Formula & Symmetry & System & Theory & Remark & Result \\
\hline
Sb2SSeTe & - & neutral S vacancy (site 1 of 2) in a sheet, 20-atom cell, from the pure elements & HSE06 & doubtful: it includes the strain energy of another functional's geometry & formation energy 1.68 eV \\
Cd2 Cs3 Pb2 Rb1 & Pm & neutral Pb on the Cd site, supercell size: 32 atoms & HSE06 & - & computed largest gap near E_F 0.518 eV; computed highest occupied to lowest unoccupied eigenvalue gap 0.518 eV \\
V5Sn & Cmmm & - & mBEEF & - & computed electronic band gap 0.00 eV \\
Br5 P1 Rb2 & I4mm & (1 0 0) face, 19.3 Å thick film & PBEsol & - & surface energy γ 0.10 J m-2 \\
Co1 Se2 Ti3 Zr3 & P31m & neutral Co on the Zr site, supercell size: 27 atoms & r²SCAN & - & density of states within about 0.4 eV of the Fermi energy 0.788 states/eV per atom \\
Ga2 Hf2 Ti1 & P4/mbm & - & PET-OMat-S (machine-learned potential) & - & VRH shear modulus G 66.20 GPa; Hill-averaged Young's modulus 167.2 GPa; elastic tensor component C11 194.0 GPa; elastic tensor component C12 61.15 GPa; elastic tensor component C13 97.64 GPa; elastic tensor component C33 158.1 GPa \\
LaRhCuZn & R3m & (11-20) surface, 6.4 Å film & r2SCAN+SOC & - & computed electronic band gap 0.00 eV \\
Ni8CuAu & C2/m & - & PBEsol & doubtful: it relaxed to a cell whose proportions differ from the given one's by over 8% & computed electronic band gap 0.00 eV \\